Formula, Symmetry, System, Method, Dissolution energy of the dopant [eV], Dopant solution energy at the solubility limit [eV], Solute misfit volume ΔV [Å3], E_b (solute–vacancy) [eV]
Mo24ZnSi7, Im-3, Zn as a dilute alloying solute, r2SCAN meta-GGA, -0.22, -0.12, 1.2, -0.09